* MgAg3 (space group Imma): DFT-r2SCAN total magnetic moment per atom 0.0 μB/atom
* CaNb2O6 (space group Aea2): r2SCAN+rVV10 total magnetic moment per atom 0.0 μB/atom
* LiAgF4 (space group Ibam): DFT-r2SCAN total magnetic moment per atom 0.0 μB/atom
* CsInSiS4 (space group I222): r2SCAN+rVV10 total magnetic moment per atom 0.0 μB/atom
* KCa4Ta3S12 (space group I-42d): DFT-r2SCAN total magnetic moment per atom 0.0 μB/atom
* BiRhSe (space group P213): r2SCAN+rVV10 total magnetic moment per atom 0.0 μB/atom
* LaCuAl4Ge2 (space group R-3m): DFT-r2SCAN total magnetic moment per atom 0.0 μB/atom
* (H3O)Cl (space group R3m): r2SCAN+rVV10 total magnetic moment per atom 0.0 μB/atom